DFT results

| crystal | symmetry | case | observed | functional | remark | result |
|---|---|---|---|---|---|---|
| Pd2GeBi | Cm | at 7.5 GPa | - | DFT (PBE) | - | a 6.876 angstrom; lattice parameter b 8.341 angstrom; unit-cell edge length c 5.346 angstrom; density 11.25 g/cm^3; mean nearest-neighbor separation 2.688 angstrom; shortest bond length from Ge to its first coordination sphere 2.623 angstrom |
| MnP-type PtSi | - | - | - | r2SCAN+rVV10 | - | DOS near EF (about ±0.4 eV) 0.237 states/eV per atom |
| 15R-ZnS | - | - | ZnS (phase not stated): static permittivity 8.32 (298 K, eps11, clamped, at 10 kHz) | r2SCAN meta-GGA | - | static relative permittivity 8.5 |
| spinel Ge3N4 | - | +2% uniaxial strain along [110] | - | DFT-LDA | - | calculated direct band gap 1.607 eV |
| Ni2CuSn | P3m1 | -4.5% biaxial strain in the (0001) plane | - | r2SCAN meta-GGA | - | DOS near EF (about ±0.4 eV) 0.516 states/eV per atom; E(ε) − E(0) 57.55 meV per atom; average in-plane stress (tensile positive) -15.59 GPa |
| BaFCl | P4/nmm | - | - | MS2 | doubtful: it includes the strain energy of another functional's geometry | formation energy -3.34 eV atom⁻¹ |
| Ge2HfTiO6 | P4/mmm | - | - | DFT (PBEsol) | - | density 6.269 g/cm^3; mean nearest-neighbor separation 2.093 angstrom; a 3.973 angstrom; unit-cell edge length c 7.847 angstrom; avg. NN distance at the Ge site (12 neighbors) 2.799 angstrom |
| B2 MgAg | Pm-3m | at 2 GPa | - | DFT (PBE) | - | DOS near EF (about ±0.2 eV) 0.270 states/eV per atom; ⟨vF⟩ 13.33 10⁵ m/s |
| Ga2Al2N3As | Cm | - | - | DFT-LDA | - | shortest bond length from Al to its first coordination sphere 1.935 angstrom; longest Al bond length in the first coordination shell 2.092 angstrom |
| ZrTiV2N4 | P2/m | - | - | DFT-LDA | doubtful | DOS near EF (about ±0.2 eV) 0.495 states/eV per atom |
| HfWO4 | I-4m2 | - | - | PET-OMat-S (machine-learned potential) | doubtful: it relaxed to a cell whose proportions differ from the given one's by over 8% | bulk modulus K 176 GPa |
| HfSSe | C2/m | at 4.5 GPa | - | rev-vdW-DF2 | - | lowest optical phonon frequency at Γ (imaginary shown as negative) 59.40 cm^-1 |